Calculations on Mo<sub>Ta</sub> in LiNa<sub>2</sub>S<sub>4</sub>Ta in P-42m (1/4 substitution) with r²SCAN yield a net spin moment of the cell of 1 μB and a largest spin moment on one atom of 0.732 μB. Calculations on Sn<sub>Sc</sub> (site 2 of 2) in S<sub>3</sub>Sc<sub>2</sub> in Fddd (1/16 substitution) with r²SCAN+SOC (remark: doubtful: it includes the strain energy of another functional's geometry) yield a substitution energy of 5.07 eV. Calculations on the (100) facet of CrKNa<sub>2</sub>O<sub>4</sub> in I-42m (film 14.4 angstroms in thickness) with r²SCAN yield an electron affinity of 3.73 eV. With GGA-PBEsol, we obtain for BMg<sub>2</sub> in P-3m1 a bulk modulus of 66 GPa. With r²SCAN+rVV10, we obtain for In<sub>Pd</sub> in Co<sub>3</sub>NiPd<sub>2</sub>Pt<sub>2</sub> in P-4m2 (1/8 substitution) a substitution energy of -0.09 eV. With HSE, we obtain for the (110) facet of Mn<sub>4</sub>Nb<sub>5</sub>W in P4/mmm (film 6.5 angstroms in thickness) a calculated band gap of 0.00 eV. With optPBE-vdW, we obtain for Cu<sub>2</sub>Pd<sub>7</sub> in C2/m a volume of 14.8 Å³/atom. With GGA-PBEsol, we obtain for Au<sub>Hg</sub> (site 1 of 3) in Ag<sub>4</sub>Hg<sub>3</sub>Se<sub>9</sub>Sn<sub>2</sub> in P1 (1/6 substitution) a substitution energy of 0.79 eV. Calculations on Al<sub>3</sub>As<sub>2</sub>GaNP in Cm with r²SCAN yield a formation energy of -0.66 eV/atom. Calculations on Hg substituting for In (site 2 of 4) in In4Ga2AsSb5 in P3m1 (1 in 12) with r²SCAN+rVV10 yield a substitution energy of 0.85 eV. Calculations on V<sub>C</sub><sup>0</sup> in C<sub>2</sub>CuNZr<sub>4</sub> in R-3m (32-atom supercell, elemental reference states) with r²SCAN (remark: doubtful: the cells may differ in a second way, such as a distortion that only some of them made, so their differences needn't come from the stated change) yield a formation energy of 2.38 eV. With GGA-PBEsol, we obtain for N<sub>i</sub><sup>0</sup> in CNb<sub>2</sub>S MAX phase (32-atom host supercell) a density of states within about 0.4 eV of the Fermi level of 0.453 states/eV per atom.